Computed values

Within G0W0 from r2SCAN, Ti3C2N (space group P-3m1, trigonal) is found to have a lifetime of electrons at 2 eV by G0W0 of 8.8 fs, an inelastic mean free path of electrons at 2 eV by G0W0 of 2.7 nm, an inelastic mean free path of electrons at 5 eV by G0W0 of 0.8 nm, a lifetime of holes at 2 eV by G0W0 of 16.2 fs and an inelastic mean free path of holes at 2 eV by G0W0 of 9.1 nm.

InCdAgSe3 (space group Cm, monoclinic) was studied in Boltzmann equation in r2SCAN+rVV10, where its share of the lattice thermal conductivity that is tunnelling between modes in r2SCAN with dispersion forces at 300 K equals 12.79 %, its ratio of the best direction's lattice thermal conductivity to the worst's at 300 K by the Boltzmann equation in r2SCAN equals 1.61, its lattice thermal conductivity in its worst direction at 300 K by the Boltzmann equation in r2SCAN equals 0.63 W/(m K), its mean width of the phonons, as a share of their frequency, in r2SCAN with dispersion forces at 300 K equals 5.3 % and its mean lattice thermal conductivity at 300 K by the Boltzmann equation in r2SCAN equals 0.78 W/(m K).

PbLi2SiS4 (space group I-42m, tetragonal) was studied in an optimally tuned hybrid (PBE-based, with a spin-orbit correction), where its calculated excess of the least direct gap over the band gap, by the optimally tuned hybrid equals 0.07 eV.

A (100)-oriented surface of Al2TeSe4 (space group I4/m, tetragonal) was studied in r2SCAN+rVV10, where its ionization energy equals 6.09 eV.